DFT results

* Co(CO)4(g) + 2 SiH3CH3(g) → CoSi2(s) + 4 CO(g) + 2 H2(g) + 2 CH4(g): rev-vdW-DF2 (remark: this method missed its lab check, putting depositions too far uphill) electronic reaction energy 0.08 eV, reaction free energy with each gas at 1 bar (200 °C) -2.82 eV, reaction free energy with each gas at 1 bar (300 °C) -3.39 eV, reaction free energy with each gas at 1 bar (400 °C) -3.95 eV
* reaction ZrCp2Cl2(g) + 2 SiCl4(g) + 10 H2(g) → ZrSi2(s) + 5 C2H4(g) + 10 HCl(g): optB88-vdW//rev-vdW-DF2 (remark: this method missed its lab check, putting depositions too far uphill) electronic reaction energy 9.66 eV, reaction free energy with each gas at 1 bar (200 °C) 7.79 eV, reaction free energy with each gas at 1 bar (300 °C) 7.26 eV, reaction free energy with each gas at 1 bar (400 °C) 6.76 eV